DFT results

Task: estimate the hybrid DFT (HSE06) result for InSnSb (P3m1).
Answer: bulk modulus B_0 37 GPa

Q: What does rigid-ion Morse (force field) give for tribarium silicate (P-43m)?
A: The bulk modulus B_0 is 60 GPa.